Computed values

ReWNb2Se8 in Pmm2, neutral Va_Se (site 3 of 4), 24-atom cell, μi = μi(pure element) / MACE-MPA-0 (machine-learned potential) (remark: doubtful: it includes the strain energy of another functional's geometry) / E_form: 2.21 eV
Zr8Ge2C3N3 in P-3m1, neutral C-on-N antisite (site 1 of 2), 48-atom cell, from the pure elements / r²SCAN+SOC (remark: doubtful: it includes the strain energy of another functional's geometry) / E_form: 1.37 eV
K2SCl6 in Fm-3m, neutral Cl vacancy, 36-atom cell, from the pure elements / SevenNet-0 (machine-learned potential) / E_form: 0.41 eV
Ga3PtY3 in P-1, neutral H_i, 28-atom cell, μi = μi(pure element) / PBEsol / E_form: -0.82 eV
ordered In0.375Al0.625P0.125As0.875 in Pm, neutral Va_As (site 2 of 7), 32-atom cell, μi = μi(pure element) / PBEsol / E_form: 3.05 eV
Ga3B5N4As4 in Cm, neutral Va_N (site 1 of 4), 32-atom cell, μi = μi(pure element) / rev-vdW-DF2 (remark: doubtful: it includes the strain energy of another functional's geometry) / E_form: 1.95 eV
Al2Ru4TaTi in P4/mmm, neutral Va_Ti, 32-atom cell, μi = μi(pure element) / SOGGA (remark: doubtful: it includes the strain energy of another functional's geometry) / E_form: 5.48 eV
Pt3Sc2Mg2 in R-3m, neutral Sc_Pt (14-fold site), 49-atom cell, μi = μi(pure element) / r²SCAN-L (remark: doubtful: it includes the strain energy of another functional's geometry) / E_form: 2.09 eV
NbW2MoTe8 in P3m1, neutral Mo-on-W antisite (site 1 of 2), 36-atom cell, from the pure elements / rVV10 / E_form: -0.64 eV
Ba2AuCu in Amm2, neutral Au vacancy, 24-atom cell, from the pure elements / vdW-DF3-opt2 (remark: doubtful: it includes the strain energy of another functional's geometry) / E_form: 1.78 eV
Pt4Sn in C2/c, neutral Pt vacancy (11-fold site), 30-atom cell, Pt-rich / PET-OMAD-S (machine-learned potential) (remark: doubtful: it relaxed to a cell whose proportions differ from the given one's by over 8%) / E_form: 1.06 eV
In2Zn3Ba2 in C2/m, neutral Zn_i, 28-atom cell, μi = μi(pure element) / vdW-DF2 (remark: doubtful: it includes the strain energy of another functional's geometry) / E_form: 0.33 eV
Rh7Sc3P4 in C2/m, neutral Va_Rh (site 2 of 4), 28-atom cell, μi = μi(pure element) / vdW-DF-C09 (remark: doubtful: it includes the strain energy of another functional's geometry) / E_form: 2.02 eV
CdRhF6 in R-3, neutral Rh vacancy, 32-atom cell, from the pure elements / HSE06 (remark: doubtful: it includes the strain energy of another functional's geometry) / E_form: 14.40 eV
Al4Cu3Ag2Ti in Cm, neutral B_i, 30-atom cell, μi = μi(pure element) / WC (remark: doubtful: it includes the strain energy of another functional's geometry) / E_form: 1.01 eV
ordered In0.75Al0.25Sb in Pm, neutral Va_Al, 32-atom cell, μi = μi(pure element) / PET-OMat-S+D3(BJ) (machine-learned potential) / E_form: 1.89 eV